r2SCAN on r2SCAN+rVV10 geometries predicts that a surface O atom (bonded to H and Si, and to B of the adsorbate; 3.2 Å below the adsorbate-free surface's top heavy atom) beside intact adsorbed BF3 on silylated SiO2 (α-cristobalite, (101) face) with 2.4 –OSi(CH₃)₃ and 2.4 residual OH per nm² (surface coverage 0.61 nm⁻²) (remark: one of several forms of this termination) has an initial-state Bader charge of O (no core hole) of -1.48 e and a Bader charge of O with the core hole (hole charge included) of -1.03 e.

r2SCAN on r2SCAN+rVV10 geometries gives an O atom (bonded to Mo; accepting an H bond from O) of intact adsorbed MoO2Cl2 on amorphous HfO2 with 6.7 OH groups/nm² (surface coverage 0.84 nm⁻²) (remark: one small patch, and a learned potential made the glass; less sure, as electrons probably drifted into a level that the hole pulls down) a Bader charge of O with the core hole (hole charge included) of -0.55 e and an adsorbate's uptake of Bader electrons in response to core ionisation (overstates the charge transfer) of 0.32.

r²SCAN gives C on Al's site next to a vacancy of O in alpha-Al2O3 (space group R-3c) (charge +1) a net atomic charge from Bader analysis for one O atom 3.2 Å from the center of the defect of -1.68 e and an average partial charge from Bader analysis of 2 oxygen atoms 3.3 Å away from the defect center of -1.65 e.

r2SCAN on r2SCAN+rVV10 geometries predicts that an O atom (bonded to H and O, and to Zn of the surface; donating an H bond to O) of intact adsorbed H2O2 on bare a-InGaZnO4 (surface coverage 0.86 nm⁻²) (remark: one small patch, and a learned potential made the glass; at best metastable, as a reacted form is lower; less sure, as electrons probably drifted into a level that the hole pulls down) has a Bader charge of O with the core hole (hole charge included) of -0.45 e and an adsorbate's uptake of Bader electrons in response to core ionisation (overstates the charge transfer) of 0.30.

r²SCAN predicts that a nearest-neighbor F_{O}–Si_{Zr} pair in monoclinic ZrO2 (space group P2_1/c) (charge +1, on the O site with 3 Zr at 2.05 to 2.16 Å, atom: O with 1 Si at 1.78 Å and 3 Zr at 2.23 to 2.78 Å, 1.8 Å from the defect) has a ground-state partial charge on oxygen from Bader analysis of -1.47 e and a change in O Bader charge relative to the perfect crystal of -0.11 e.

r2SCAN on r2SCAN+rVV10 geometries gives an O atom (in ClMoO2; bonded to Mo; accepting an H bond from O; one of 2 alike) of the adsorbed product of the step O-H* + MoO2Cl2 → O-MoO2Cl* + HCl on hydroxylated rutile SnO2(110), with 4.7 terminal OH and 4.7 bridging OH per nm² (surface coverage 0.78 nm⁻²) (remark: the product may have lower forms) an initial-state Bader charge of O (no core hole) of -0.91 e, a Bader charge of O with the core hole (hole charge included) of -0.58 e and an adsorbate's uptake of Bader electrons in response to core ionisation (overstates the charge transfer) of 0.28.

r²SCAN gives a vacancy of Zr in HfZrO4 (space group Pc) (polar orthorhombic phase, Hf and Zr in alternate (001) planes, charge -4) a net atomic charge from Bader analysis for one O atom 2.2 Å from the center of the defect of -1.21 e, an average partial charge from Bader analysis of 2 oxygen atoms 2.3 Å away from the defect center of -1.25 e, an average partial charge from Bader analysis of 2 oxygen atoms 2.4 Å away from the defect center of -1.29 e, an average partial charge from Bader analysis of 2 oxygen atoms 2.5 Å away from the defect center of -1.25 e, a net atomic charge from Bader analysis for one O atom 3.3 Å from the center of the defect of -1.32 e and an average partial charge from Bader analysis of 2 hafnium atoms 3.3 Å away from the defect center of 2.65 e.

r2SCAN on r2SCAN+rVV10 geometries predicts that a surface O atom (bonded to Ir, and to C and Al of the adsorbate; 0.9 Å above the adsorbate-free surface's top heavy atom) beside reacted AlHMe2 (split into CH3Al (on Ir and O), H (on Ir) and CH3 (on O)) on Ir(111) with a quarter monolayer of O adsorbed at fcc hollows in a (2×2) pattern (surface coverage 0.98 nm⁻²) (remark: other products may be lower) has an initial-state Bader charge of O (no core hole) of -1.27 e and a Bader charge of O with the core hole (hole charge included) of -0.79 e.

r2SCAN on r2SCAN+rVV10 geometries predicts that an O atom (in ClMoO2; bonded to Mo, and to Zn of the surface) of the adsorbed product of the step MoO2Cl2 → MoO2Cl* + Cl* on clean wurtzite ZnO(10-10) (surface coverage 0.75 nm⁻²) (remark: the product may have lower forms; less sure, as electrons probably drifted into a level that the hole pulls down) has a Bader charge of O with the core hole (hole charge included) of -0.63 e and an adsorbate's uptake of Bader electrons in response to core ionisation (overstates the charge transfer) of 0.48.